1. amorphous Fe0.73B0.22W0.05: r2SCAN meta-GGA (remark: a learned potential made the glass) vibrational specific heat (harmonic, T = 500 K) 0.447 J/g·K, vibrational specific heat (harmonic, T = 600 K) 0.455 J/g·K
2. amorphous Si0.59P0.25Al0.16O2.04: r²SCAN+rVV10 (remark: a learned potential made the glass) vibrational specific heat (harmonic, T = 100 K) 0.264 J/g·K, vibrational specific heat (harmonic, T = 150 K) 0.413 J/g·K, vibrational specific heat (harmonic, T = 200 K) 0.539 J/g·K, vibrational specific heat (harmonic, T = 250 K) 0.646 J/g·K, vibrational specific heat (harmonic, T = 300 K) 0.735 J/g·K, vibrational specific heat (harmonic, T = 400 K) 0.872 J/g·K
3. amorphous Ti0.45Nb0.4Sc0.1Zr0.05O2.15: r²SCAN+rVV10 (remark: a learned potential made the glass) ρ 4.29 g/cm3
4. amorphous Al78P12Si10 oxide: r²SCAN+rVV10 (remark: a learned potential made the glass) ρ 2.90 g/cm3